{"formula": "α-cristobalite SiO2(101) slab with 4.9 single Si–OH groups per square nanometer of surface", "case": "reaction O-Ge(OEt)3* + Se(SiMe3)2 → O-Ge(OEt)2(Se(SiMe3))* + SiMe3(OEt) (ligand swap with a co-reactant; following O-H* + Ge(OEt)4 → O-Ge(OEt)3* + EtOH; the grafted Ge is bonded to one O of the surface), in-plane supercell area of 1.63 nm²", "xc": "r2SCAN+rVV10", "highest occupied level of the slab relative to the vacuum level before the reaction [eV]": -7.24, "slab LUMO energy relative to vacuum before the reaction step [eV]": -1.27, "surface-normal dipole of the simulation cell at the TS minus that of the surface before reaction (positive outwards) [e Å]": 0.33}
{"formula": "wurtzite aluminium nitride", "sg": "P63mc, hexagonal", "case": "Ca_Al-Zn_Al pair, charge -1, spin 1/2, about Cs symmetry, nucleus: N with 4 Al at 1.86 to 1.91 Å, 2.79 Å from the atom with the most spin, mean of 2 alike", "xc": "HSE06", "isotropic part of the nitrogen-14 hyperfine tensor [MHz]": 3.35, "dipolar hyperfine coupling T of ¹⁴N (A∥ = A_iso + 2T) [MHz]": 2.38, "N↑ − N↓ in the atom's Voronoi cell [electrons]": 0.040, "spin-up minus spin-down s occupation in the atom's PAW sphere [electrons]": 0.002, "integrated p spin density inside the atomic PAW sphere [electrons]": 0.030}
{"formula": "W diffusion along the Σ7 (21-30)[0001] symmetric tilt grain boundary in hcp Ru", "xc": "PBEsol", "remark": "the same calculation in r2SCAN missed its lab check; may depend on the cell's width", "barrier to tungsten migration by an interstitial or interstitialcy mechanism along [4-510] [eV]": 4.17}
{"formula": "otherwise hydrogen-terminated Ge(001) 2x1 surface", "case": "reaction F* + H* → HF(g) (recombinative desorption) at facing atoms of two dimer rows (Ge-F and Sn-H), A = 2.56 nm² per surface cell", "xc": "transition-state theory on RPBE//r2SCAN+rVV10", "remark": "r2SCAN+rVV10 missed its lab check on barriers; a state with two lone dangling bonds may have a lower, spin-polarized form", "decadic logarithm of the kinetic constant for passing over the barrier, k in s⁻¹, at 300 °C": -0.1, "decadic logarithm of the kinetic constant for passing over the barrier, k in s⁻¹, at 400 °C": 1.8, "decadic logarithm of the kinetic constant for passing over the barrier, k in s⁻¹, at 500 °C": 3.3}
{"formula": "amorphous In-Ga-Zn-O (In:Ga:Zn = 1:3:6)", "case": "O atom (bonded to 1 In, 2 Ga and 1 Zn; 3.43 Å from the defect) at an O vacancy (charge +2; the missing O was bonded to 2 Ga and 2 Zn; nearest metals Zn at 2.1 Å, Ga at 2.5 Å, Zn at 2.5 Å, Ga at 3.3 Å and Ga at 3.3 Å)", "xc": "LAK on r2SCAN geometries", "remark": "such values missed their lab check; a learned potential made the glass; includes a lasting rearrangement of the glass", "nuclear quadrupole coupling constant C_Q of ¹⁷O [MHz]": -1.35}
{"formula": "beta-gallium sesquioxide", "sg": "C2/m, monoclinic", "case": "vanadium-on-Ga substitution, on Ga bonded to 4 O at 1.84 Å on average, magnetization 0 μB per cell at charge +2 and 1 μB per cell at charge +1, not the lowest-energy form at charge +1", "xc": "HSE06", "remark": "such barriers missed their lab check, and real ones can be far lower", "classical activation energy for electron capture at charge +2, from the CC diagram [eV]": 0.18, "Marcus barrier for conduction-band electron capture by the +2 charge state [eV]": 0.19}
{"formula": "copper (111) (clean starting surface, added bromine coverage 4.6 nm⁻²)", "case": "recoil ejection of CuBr from the surface, kick along the outward normal to the group CuBr as a whole with ligands that it shared with its neighbours, which has 9 Cu-Cu and 2 Br-Cu bonds to the surface and whose Cu lies 2.02 Å below the highest atom, 0.66 nm² cell at 0 K", "xc": "RPBE on r2SCAN geometries", "remark": "the same calculation in r2SCAN missed its lab check on differences between elements' cohesive energies", "frozen-geometry removal energy E_rem of neutral CuBr [eV]": 3.18}
{"formula": "WCl5 on non-crystalline HfO2 with 6.7 F per nm²", "case": "0.84 intact molecules per nm²", "xc": "r2SCAN+rVV10", "remark": "one small patch, and a learned potential made the glass; the surface is metastable, as it has a lower form; a bond of the surface opens", "Q_Bader(adsorbate), net [e]": -0.33, "change in vacuum level on adsorption [eV]": 0.97, "absolute value of the Hirshfeld magnetic moment on the adsorbate [μB]": 1.01}
{"formula": "a-HfO2-coated MoS2 monolayer", "case": "O vacancy with added F (charge +1; 1.0 Å into the amorphous HfO2 from the interface; nearest its centre are F at 0.0 Å, Hf at 2.1 Å and Hf at 2.2 Å) in a stack", "xc": "PBEsol on HSE06+D3(BJ) geometries", "remark": "atoms' shifts narrowly missed their lab check; one small model of the interface", "defect-induced initial-state Hf 4f CLS of a single atom at 2.1 Å from the centre of the defect [eV]": 0.67, "defect-induced initial-state Hf 4f CLS of a single atom at 2.2 Å from the centre of the defect [eV]": 0.60, "defect-induced initial-state O 1s CLS of a single atom at 2.6 Å from the centre of the defect [eV]": 0.35, "defect-induced initial-state O 1s CLS of a single atom at 2.7 Å from the centre of the defect [eV]": 0.36, "defect-induced initial-state O 1s CLS of a single atom at 2.9 Å from the centre of the defect [eV]": 0.35, "defect-induced initial-state S 2p CLS of a single atom at 2.9 Å from the centre of the defect [eV]": 0.11}
{"formula": "reaction Zr(C2H5)Cp2Cl* + H* → ZrCp2Cl* + C2H6* on Al-terminated D023-ZrAl3(110)", "xc": "optB88-vdW//rev-vdW-DF2", "remark": "the same calculation in rev-vdW-DF2 missed its lab check; a lower minimum lies just before the saddle", "E_act vs. separately adsorbed reactants [eV]": 0.67}
{"formula": "Ir(111) with one fcc-bound O atom per four top-layer Ir atoms (2×2 periodicity)", "case": "C atom (bonded to H, C and 2 Co, and to Ir of the surface) of intact adsorbed dicobalt hexacarbonyl tert-butylacetylene, surface concentration Γ = 0.98 nm⁻²", "xc": "PBEsol ΔSCF on r2SCAN+rVV10 geometries", "remark": "not checked against measurements; at best metastable, as a reacted form is lower", "core-level C 1s binding-energy shift (relative to C bonded to H, C and 2 Co in gaseous CCTBA, after adding the adsorbate-free surface's work function) [eV]": -0.16}
{"formula": "nonpolar layered hexagonal Al0.67Sc0.33N with its layers held flat and hafnium substituting for 2.08% of the cations and carbon for 2.08% of the anions", "case": "stress-free, Al31Sc16HfCN47 SQS supercell, one configuration", "xc": "HSE06 on r2SCAN+rVV10 geometries", "remark": "not checked against measurements", "relative energy (wurtzite phase = 0) [meV per formula unit]": 75.1}
{"formula": "Si(110), with one H on each top Si atom", "case": "etch step (*Si)(*SiH)2SiI + HI(g) → (*SiH)2SiI2 + *SiH (HI breaking the Si-Si back bond), 1.25 nm² cell", "xc": "HSE06-D3(BJ)//r2SCAN+rVV10", "remark": "r2SCAN+rVV10 missed its lab check on barriers", "intrinsic activation barrier (referenced to the adsorbed reactants) [eV]": 2.51, "E(TS) − E(separated reactants) [eV]": 2.24, "backward barrier [eV]": 2.57, "effective barrier (largest energy rise from an earlier to a later state along the pathway) [eV]": 2.51}
{"formula": "Si(111)–SiO2 interface", "case": "O atom (bonded to 2 Si at 1.62 to 1.66 Å with an angle of 136°; 3.6 Å from the defect's centre; 0.5 Å into the amorphous SiO2 from the interface) at a Si dangling bond (backed by three Si, a centre of the Pb family) (charge 0; spin moment 1 μB; 1.1 Å into the Si from the interface) in a stack", "xc": "PBEsol ΔSCF on HSE06 geometries", "remark": "atoms' shifts narrowly missed their lab check; one small model of the interface; the mean of any spin-split line", "defect-induced shift in the O 1s binding energy of the same atom [eV]": -0.03}
{"formula": "amorphous In-Ga-Zn-O (In:Ga:Zn = 2:3:1)", "case": "O atom (bonded to 3 Ga; 3.13 Å from the defect) at an O vacancy (charge 0; the missing O was bonded to 1 In, 2 Ga and 1 Zn; nearest metals In at 1.6 Å, Ga at 1.7 Å, Ga at 2.3 Å, Zn at 2.8 Å and Ga at 3.4 Å)", "xc": "r2SCAN", "remark": "not checked against measurements; a learned potential made the glass; with the core hole its sign may differ", "O 1s binding energy shift in the initial-state approximation, relative to the O mean in the pristine film [eV]": 1.04, "O 1s binding energy shift in the initial-state approximation, relative to the same atom without the defect [eV]": 0.22}
{"formula": "gas-phase dissociative ionization e⁻ + ZnMe(NMe2) → ZnMe + NMe2⁺ (rearranged) + 2 e⁻", "xc": "B2GP-PLYP-D3(BJ)//ωB97X-D3(BJ)", "remark": "not checked against measurements", "reaction threshold energy from thermochemistry at 0 K [eV]": 8.71}
{"formula": "wurtzite GaN", "sg": "P63mc", "case": "Li on Ga's site next to interstitial Li, charge +1, spin 1, about Cs symmetry, nucleus: Ga with 4 N at 1.91 to 2.00 Å and 1 Li at 2.48 Å, 2.0 Å from the atom with the most spin", "xc": "PBEsol on HSE06 geometries", "remark": "the isotropic part lacks core polarization", "A_iso(⁶⁹Ga) [MHz]": -30.2, "axial hyperfine coupling constant b of ⁶⁹Ga (with A∥ = a + 2b) [MHz]": 1.27}
{"formula": "a-InGaO (In:Ga = 1:2)", "case": "Ga atom (bonded to 4 O; 2.99 Å from the defect) at interstitial H (charge +1; as a hydroxyl; nearest metals Ga at 2.5 Å, In at 2.9 Å, In at 2.9 Å, Ga at 3.0 Å and Ga at 3.2 Å)", "xc": "HSE06 on r2SCAN geometries", "remark": "such values missed their lab check; a learned potential made the glass; the structure isn't a minimum in HSE06", "quadrupole interaction constant C_Q of the ⁷¹Ga nucleus [MHz]": 21.8}
{"formula": "the gas-phase protolysis SiH3N(CH3)2 + CH3C(O)OH → SiH3OC(CH3)(O) + HN(CH3)2", "xc": "CCSD(T)//ωB97X-D3(BJ)", "reaction enthalpy ΔH_r (298 K) [kJ mol⁻¹]": -35.5}
{"formula": "clean a-Al2O3 slab", "case": "Ga atom (in C2H6Ga; bonded to 2 C, and to 2 O of the surface) of reacted GaMe3 (split into C2H6Ga (on O) and CH3 (on Al)), surface concentration Γ = 0.90 nm⁻²", "xc": "HSE06 ΔSCF on r2SCAN+rVV10 geometries", "remark": "not checked against measurements; one small patch, and a learned potential made the glass; other products may be lower", "ΔE_B(Ga 2p3/2) with Ga bonded to 3 C in gas-phase GaMe3 as zero [eV]": -0.22}
{"formula": "β-Si3N4", "sg": "P63/m", "case": "B on Si's site next to O on N's site, on the N site with 3 Si neighbours at a mean 1.74 Å, net spin 1 μB at charge -1 and 0 μB at charge -2, in a metastable form at charge -1", "xc": "DD-r2SCAN", "remark": "one charge is never the lowest (negative U); the pair isn't bound at some charges; such barriers missed their lab check, and real ones can be far lower", "classical activation energy for electron capture at charge -1, from the CC diagram [eV]": 0.03, "Marcus barrier for conduction-band electron capture by the -1 charge state [eV]": 0.02, "Marcus barrier for hole capture in charge state -2 [eV]": 1.25}
{"formula": "unsupported 6-cation-layer (010) slab cleaved from ferroelectric o-HfO2 (Pca21)", "case": "c is the polar axis, 2×1 cell, bare, 2 La substituting Hf plus 1 missing O per 53 Å² cell, in the film's middle layers", "xc": "LDA on r2SCAN+rVV10 geometries", "remark": "not checked against measurements; includes the doped film's leaving its phase", "E_sol (from h-La2O3, releasing m-HfO2) [eV per La]": -0.403}
{"formula": "gaseous Rh(hfac)(CO)2", "case": "name: dicarbonyl(hexafluoroacetylacetonato)rhodium", "xc": "G0W0@ωB97X-D3(BJ)//ωB97X-D3(BJ)", "remark": "not checked against measurements", "electron binding energy of occupied level 7, numbered downward from the highest with degenerate levels taken together [eV]": 12.7, "electron binding energy of occupied level 8, numbered downward from the highest with degenerate levels taken together [eV]": 14.4, "electron binding energy of occupied level 9, numbered downward from the highest with degenerate levels taken together [eV]": 14.9, "electron binding energy of occupied level 10, numbered downward from the highest with degenerate levels taken together [eV]": 15.0, "electron binding energy of occupied level 11, numbered downward from the highest with degenerate levels taken together [eV]": 15.5, "electron binding energy of occupied level 12, numbered downward from the highest with degenerate levels taken together [eV]": 15.6}
{"formula": "a-InGaO (In:Ga = 2:1)", "case": "O atom (bonded to 2 In and 1 Ga; 3.47 Å from the defect) at an O vacancy holding one H (charge +1; as H on metal; the missing O was bonded to 1 In and 2 Ga; nearest metals In at 1.6 Å, Ga at 1.9 Å, Ga at 3.2 Å, In at 3.2 Å and Ga at 3.3 Å)", "xc": "r2SCAN", "remark": "not checked against measurements; a learned potential made the glass; includes a lasting rearrangement of the glass; without the cell's charged background, about 0.2 eV higher per unit of positive charge; with the core hole its sign may differ", "O 1s binding energy shift in the initial-state approximation, relative to the O mean in the pristine film [eV]": -0.02, "O 1s binding energy shift in the initial-state approximation, relative to the same atom without the defect [eV]": -0.20}
{"formula": "N vacancy decorated with 2 H atoms in the interfacial region of Si3N4 on the polar faces of GaN", "case": "6.0 Å from the Si3N4/N-face GaN(000-1) interface (interface 2), on the GaN side", "xc": "HSE06", "remark": "one site in one model; not checked against measurements", "binding energy (positive if bound) relative to 2 separate atoms of interstitial H 4.9 Å into the GaN (Fermi level at the CBM of GaN) [eV]": 2.99}
{"formula": "a-InGaO (In:Ga = 3:1)", "case": "O atom (bonded to 1 In and 2 Ga; 2.64 Å from the defect) at an O vacancy (charge +2; the missing O was bonded to 3 In and 1 Ga; nearest metals In at 2.0 Å, In at 2.0 Å, Ga at 2.2 Å, In at 2.6 Å and Ga at 3.7 Å)", "xc": "r2SCAN", "remark": "such values missed their lab check; a learned potential made the glass", "nuclear quadrupole coupling constant C_Q of ¹⁷O [MHz]": 5.07, "asymmetry η_Q of the quadrupole coupling tensor": 0.74}
{"formula": "monoclinic (P21/c) Hf0.5Zr0.5O2 with Sc on 9.38% of the cation sites and P on 9.38% of the cation sites", "case": "stress-free, one quasi-random Hf13Zr13Sc3P3O64 cell", "xc": "r2SCAN", "remark": "not checked against measurements", "mean optical dielectric constant": 4.43}
{"formula": "the reaction MoOI2* → MoOI* + I* on Mo/Si-terminated tetragonal MoSi2(110)", "xc": "harmonic transition-state theory on optB88-vdW//rev-vdW-DF2", "remark": "the same calculation in rev-vdW-DF2 missed its lab check on barriers; the saddle has no imaginary mode on a rigid slab", "log10 of the rate constant of the forward reaction in s⁻¹ at 200 °C": 7.6, "log10 of the rate constant of the forward reaction in s⁻¹ at 300 °C": 8.4, "log10 of the rate constant of the forward reaction in s⁻¹ at 400 °C": 9.0, "log10 of the site-normalized backward rate constant in s⁻¹ at unit coverages, 300 °C": 10.9}
{"formula": "amorphous Ga-Zn oxide (Ga:Zn = 1:1)", "case": "O atom (bonded to 2 Ga and 1 Zn at 1.87 to 1.96 Å), defect-free, quenched sample 7", "xc": "r2SCAN with semicore states", "remark": "such values missed their lab check; a learned potential made the glass", "nuclear quadrupole coupling constant C_Q of ¹⁷O [MHz]": 6.42}
{"formula": "(-111) surface of HfF4", "case": "reaction Hf(OCH3)3* + F* + CH3OH(g) → Hf(OCH3)4* + HF(g) at a top Hf atom (originally bonded to 6 F), surface area of 1.78 nm² per cell", "xc": "rev-vdW-DF2//r2SCAN+rVV10", "remark": "not checked against measurements; a state may be metastable", "reaction energy of ligand uptake [eV]": 0.44}
{"formula": "4H-carborundum", "case": "Cd_Si, 4H, charge state -1, S = 1/2, Si(h) site, approx. C1 symmetry", "xc": "PBEsol on HSE06 geometries", "net spin magnetization summed over all C sites [electrons]": 0.84, "net spin magnetization summed over all Cd sites [electrons]": 0.08, "net spin magnetization summed over all Si sites [electrons]": 0.08}
{"formula": "polar Pca2₁ Hf0.75Zr0.25O2 containing La on 6.25% of cation sites together with compensating O-site vacancies on 1.56% of O sites", "case": "all stresses relaxed to zero, one SQS model Hf23Zr7La2O63, homogeneous (not domain-wall) switching with polar and spacer layers swapped", "xc": "r2SCAN+rVV10", "anion switching displacement relative to the cations (mean) [Å]": 0.515, "anion effective charge Z_eff averaged over its displacement [e]": -1.94}